DFT results

| formula | symmetry | measured | theory | E_form [eV atom⁻¹] |
|---|---|---|---|---|
| BeB3O5F | P1 | - | DFT (PBE) | -2.51 |
| Cs2Sr2BiAs | P4mm | - | r2SCAN+rVV10 | -0.95 |
| ScNb3O6 | P6_3/mcm | - | r2SCAN meta-GGA | -2.95 |
| VTc3O8Cl4 | Pm | - | r2SCAN+rVV10 | -1.54 |
| Na2SeO4 | Fddd | formation enthalpy = -1069 kJ/mol (298 K) | r2SCAN meta-GGA | -1.49 |
| Ce4Ni15Al5 | P2/m | - | r2SCAN meta-GGA | -0.47 |
| NaSb(BF4)F3 | Pmn21 | - | DFT (PBE) | -2.67 |
| YCdGa | P63mc | - | DFT-LDA | -0.60 |
| Cs2AgBiBr6 | C2 | - | HSEsol | -1.22 |
| PbGeO3 | P2/c | - | r2SCAN meta-GGA | -1.64 |
| NaFePd2O6 | P2_1/m | - | r2SCAN+U | -1.01 |
| NpF3 | P6_3/mmc | - | r2SCAN meta-GGA | -4.15 |
| LiAg2O4 | P2/m | - | r2SCAN+rVV10 | -0.38 |
| K2NaBiO4 | P2/c | - | r2SCAN meta-GGA | -1.47 |
| Zr3GeO8 | I-42m | - | r2SCAN meta-GGA | -3.27 |
| Co2NiGe | Cmcm | - | r2SCAN meta-GGA | -0.05 |
| Cs2NiPdF8 | P4/mmm | - | r2SCAN+U | -2.26 |
| MgMnP2O7 | C2 | - | r2SCAN meta-GGA | -2.56 |
| MgTiH6 | R-3m | - | DFT (PBE) | -0.03 |
| Pm4N2Se3 | C2/m | - | r2SCAN+rVV10 | -2.07 |
| Ba2LaOsO6 | C2/m | - | r2SCAN meta-GGA | -2.68 |
| CrCl | Fm-3m | - | r2SCAN+U | -0.53 |
| zinc blende MgSe | - | MgSe (phase not stated): formation enthalpy = -65.2 kcal/mol (298 K) | r2SCAN meta-GGA | -1.47 |
| Cs3MoO3 | C2/m | - | r2SCAN meta-GGA | -1.50 |